Calculations on K2NaLiTeSe in I212121 with AK13 yield an effective mass of electrons of 0.57 mₑ.
Calculations on Ag3PS4 in P-43m with r²SCAN-L yield an effective mass of electrons of 0.37 mₑ.
With DFT-PBEsol, we obtain for ScInAl2N4 in P2/m (remark: doubtful) an effective mass of electrons of 0.54 mₑ.
With DFT-PBEsol, we obtain for Cs2NaTaTe2Se2 in C2 an effective mass of electrons of 0.82 mₑ.
With LAK, we obtain for RbCdYBrCl5 in P1 an effective mass of electrons of 0.65 mₑ.
Calculations on ZrSnC2 in P3m1 with DFT-PBEsol (remark: doubtful) yield an effective mass of electrons of 0.65 mₑ.
Calculations on Mg2Hg3S4Se in R3m with r²SCAN+SOC yield an effective mass of electrons of 0.09 mₑ.
Calculations on KSrRhH6 in F-43m with HLE16 yield an effective mass of electrons of 0.75 mₑ.
With DFT-PBEsol, we obtain for Zn3HgS2Se2 in R3m an effective mass of electrons of 0.09 mₑ.
With DFT-PBEsol, we obtain for Sr2SiO4 in Fddd an effective mass of electrons of 0.42 mₑ.
Calculations on Bi4S4I3Cl in P3m1 with SOGGA yield an effective mass of electrons of 0.71 mₑ.
Calculations on Al3NPAs in Imm2 with DFT-PBEsol yield an effective mass of electrons of 0.15 mₑ.